At the DFT-r2SCAN level, AuAg₅F₆ in C2/m shows a mean Bader basin volume V_Bader of Ag of 17.5 Å^3, a mean Bader basin volume V_Bader of Au of 20.1 Å^3 and a mean Bader basin volume V_Bader of F of 11.9 Å^3. At the DFT-r2SCAN level, CuCoLa₂C in P4/mmm shows a L* of 79, a CIELAB a* of -3, a CIE 1976 b* coordinate of 9 and a CIELAB chroma of 9. At the DFT-r2SCAN level, Ga₃Ag₅ in Immm shows a R(450 nm) of 71 %, a R(550 nm) of 71 %, a R(633 nm) of 75 % and a R(650 nm) of 75 %. According to DFT-r2SCAN, Au₂Sr₄BaO₈ in I4/mmm has an absolute value of the nuclear quadrupole coupling constant of strontium of 49.8 MHz, a max. NQR freq. (Sr) of 8.30 MHz, an electric field gradient (EFG) Vzz at oxygen nuclei of 13.3 ×10²¹ V/m², an oxygen electric field gradient (EFG) asymmetry parameter of 0.07, an absolute value of the nuclear quadrupole coupling constant of oxygen of 8.23 MHz and a max. NQR freq. (O) of 2.47 MHz.